DFT results

C5H7I2N5 (space group Pnma) by r2SCAN+D3(BJ)+SOC (remark: doubtful) → hole effective mass (harmonic mean over directions) 4.217 m_0
TaCoPtAl5 (space group Pmm2) by SOGGA11 → elastic Debye temperature θ_D 396.5 K
CaYCo2Al (space group Imm2) by DFT (r2SCAN) → volume 18.6 Å³/atom
Cd2Mg2SeTe3 (space group P3m1) by DFT (r2SCAN) → C33 68.60 GPa, C44 11.87 GPa, VRH Poisson's ratio 0.346, longitudinal sound velocity v_l (polycrystalline) 3.571 km/s, transverse wave speed c_T in a polycrystalline solid 1.734 km/s, elastic Debye temperature θ_D 181.6 K
hcp Co (space group P63/mmc) by DFT-PBEsol (remark: without LO-TO splitting) → maximum zone-center phonon frequency (no LO-TO splitting) 271 cm-1
Ba6AlPbSb (space group P-6) by DFT-PBEsol → formation energy -0.53 eV per atom
KIn3P2Te2 (space group P-4m2) by DFT-PBEsol → lowest zone-center optical phonon frequency (negative if imaginary) 10.41 cm-1
InGa3Sb2As2 (space group P3m1) by DFT-PBEsol → theoretical VBM–CBM gap 0.00 eV
n-decane (C10H22) by rVV10 → formation energy -0.23 eV per atom
CaAuO2 (space group Cmmm) by DFT (r2SCAN) → volume 13.9 Å³/atom
Na2Nb2Se3O (space group P3m1) by hybrid DFT (HSE06) → m_e* 0.60 m_0
LaZnAl2Si (space group I4mm) by r2SCAN+D3(BJ) → density of states within about 0.2 eV of the Fermi energy 0.473 states/eV per atom